Calculated properties

Within DFT (r2SCAN), orthorhombic CaAg5Zn2 in Immm, #71 is found to have a Ca 3d projected DOS at the Fermi level (states/eV per Ca atom) of 0.59, an Ag 4d projected DOS at the Fermi level (states/eV per Ag atom) of 0.038 and a Zn 3d projected DOS at the Fermi level (states/eV per Zn atom) of 0.005.

monoclinic LaNiCu in C2/m, #12 was studied in DFT (r2SCAN), where its La 5d projected DOS at the Fermi level (states/eV per La atom) equals 0.90, its La 4f projected DOS at the Fermi level (states/eV per La atom) equals 0.098, its Ni 3d projected DOS at the Fermi level (states/eV per Ni atom) equals 0.54 and its Cu 3d projected DOS at the Fermi level (states/eV per Cu atom) equals 0.12.

Ca3Pd9B2Bi in P-3m1 was studied in DFT (r2SCAN), where its Ca 3d projected DOS at the Fermi level (states/eV per Ca atom) equals 0.093, its Pd 4d projected DOS at the Fermi level (states/eV per Pd atom) equals 0.082, its B 2p projected DOS at the Fermi level (states/eV per B atom) equals 0.17, its Bi 6s projected DOS at the Fermi level (states/eV per Bi atom) equals 0.009 and its Bi 6p projected DOS at the Fermi level (states/eV per Bi atom) equals 0.20.

Within DFT (r2SCAN), rhombohedral Sc4CuZn2Ga in R-3m, #166 is found to have a Sc 3d projected DOS at the Fermi level (states/eV per Sc atom) of 0.98, a Cu 3d projected DOS at the Fermi level (states/eV per Cu atom) of 0.16, a Zn 3d projected DOS at the Fermi level (states/eV per Zn atom) of 0.016, a Ga 4s projected DOS at the Fermi level (states/eV per Ga atom) of 0.009 and a Ga 4p projected DOS at the Fermi level (states/eV per Ga atom) of 0.23.

tetragonal Ba5Ga2Sn in I4/mcm, #140 was studied in DFT (r2SCAN), where its Ba 5d projected DOS at the Fermi level (states/eV per Ba atom) equals 0.42, its Ga 4s projected DOS at the Fermi level (states/eV per Ga atom) equals 0.018, its Ga 4p projected DOS at the Fermi level (states/eV per Ga atom) equals 0.51, its Sn 5s projected DOS at the Fermi level (states/eV per Sn atom) equals 0.008 and its Sn 5p projected DOS at the Fermi level (states/eV per Sn atom) equals 0.15.

Within DFT (r2SCAN), monoclinic Ba3Sr4Au2 in C2/m, #12 is found to have a Ba 5d projected DOS at the Fermi level (states/eV per Ba atom) of 0.89, a Sr 4d projected DOS at the Fermi level (states/eV per Sr atom) of 0.51 and an Au 5d projected DOS at the Fermi level (states/eV per Au atom) of 0.021.

Within DFT (r2SCAN), tetragonal ThNiAs in I41md, #109 is found to have a Th 6d projected DOS at the Fermi level (states/eV per Th atom) of 1.04, a Th 5f projected DOS at the Fermi level (states/eV per Th atom) of 0.20, a Ni 3d projected DOS at the Fermi level (states/eV per Ni atom) of 0.42, an As 4s projected DOS at the Fermi level (states/eV per As atom) of 0.014 and an As 4p projected DOS at the Fermi level (states/eV per As atom) of 0.11.

Within DFT (r2SCAN), tetragonal CaAu2Ge2 in I4/mmm, #139 is found to have a Ca 3d projected DOS at the Fermi level (states/eV per Ca atom) of 0.22, an Au 5d projected DOS at the Fermi level (states/eV per Au atom) of 0.099, a Ge 4s projected DOS at the Fermi level (states/eV per Ge atom) of 0.045 and a Ge 4p projected DOS at the Fermi level (states/eV per Ge atom) of 0.33.

Within DFT (r2SCAN), orthorhombic YScRh in Pnma, #62 is found to have an Y 4d projected DOS at the Fermi level (states/eV per Y atom) of 0.80, a Sc 3d projected DOS at the Fermi level (states/eV per Sc atom) of 0.79 and a Rh 4d projected DOS at the Fermi level (states/eV per Rh atom) of 0.16.

monoclinic Sr3Ir2C in C2/c, #15 was studied in DFT (r2SCAN), where its Sr 4d projected DOS at the Fermi level (states/eV per Sr atom) equals 0.35, its Ir 5d projected DOS at the Fermi level (states/eV per Ir atom) equals 0.36 and its C 2p projected DOS at the Fermi level (states/eV per C atom) equals 0.46.

Within DFT (r2SCAN), hexagonal Ca2Pd6Zn9 in P6/mmm, #191 is found to have a Ca 3d projected DOS at the Fermi level (states/eV per Ca atom) of 0.42, a Pd 4d projected DOS at the Fermi level (states/eV per Pd atom) of 0.13 and a Zn 3d projected DOS at the Fermi level (states/eV per Zn atom) of 0.008.

tetragonal TiNbRh2 in P4/mmm, #123 was studied in DFT (r2SCAN), where its Ti 3d projected DOS at the Fermi level (states/eV per Ti atom) equals 0.34, its Nb 4d projected DOS at the Fermi level (states/eV per Nb atom) equals 0.54 and its Rh 4d projected DOS at the Fermi level (states/eV per Rh atom) equals 0.27.